{"formula": "Y2NiAuC", "sg": "#123", "xc": "PBEsol", "E_f [eV atom⁻¹]": -0.59}
{"formula": "Hf4SnC2Se", "sg": "#187", "xc": "TPSS", "E_f [eV atom⁻¹]": -1.09}
{"formula": "CdHf3N4", "sg": "#221", "xc": "PBEsol", "E_f [eV atom⁻¹]": -1.29}
{"formula": "GaAl2BAs4", "sg": "Pm", "xc": "HSE06", "E_f [eV atom⁻¹]": -0.34}
{"formula": "Ca5As5P3", "sg": "#8", "xc": "PBEsol", "E_f [eV atom⁻¹]": -0.88}
{"formula": "ordered Ti1.5Zr1.5Au", "sg": "#155", "xc": "r2SCAN", "E_f [eV atom⁻¹]": -0.36}
{"formula": "Mg2Cd4TeSSe4", "sg": "#12", "xc": "PBEsol", "E_f [eV atom⁻¹]": -0.68}
{"formula": "NaNbS3", "sg": "#148", "xc": "SOGGA11", "E_f [eV atom⁻¹]": -0.92}
{"formula": "SrAg2SiSe4", "sg": "#121", "xc": "r2SCAN+rVV10", "E_f [eV atom⁻¹]": -0.86}
{"formula": "TiAl2Si", "sg": "#119", "xc": "r2SCAN", "E_f [eV atom⁻¹]": -0.43}
{"formula": "AlGa3SnSb2Te", "sg": "#8", "xc": "r2SCAN+rVV10", "remark": "doubtful: it includes the strain energy of another functional's geometry", "E_f [eV atom⁻¹]": -0.18}
{"formula": "CaIrGa3", "sg": "#107", "xc": "SG4", "E_f [eV atom⁻¹]": -0.47}
{"formula": "WVGeSi3", "sg": "#8", "xc": "PET-OMAD-S (machine-learned potential)", "E_f [eV atom⁻¹]": -0.39}
{"formula": "AgCuZnSiTe3Se", "sg": "#1", "xc": "r2SCAN+D4", "E_f [eV atom⁻¹]": -0.25}
{"formula": "Sr4GeSeI2", "sg": "P2/m", "xc": "r2SCAN+rVV10", "remark": "doubtful: it includes the strain energy of another functional's geometry", "E_f [eV atom⁻¹]": -1.70}
{"formula": "Hf3C2F", "sg": "#164", "xc": "SevenNet-0 (machine-learned potential)", "E_f [eV atom⁻¹]": -1.39}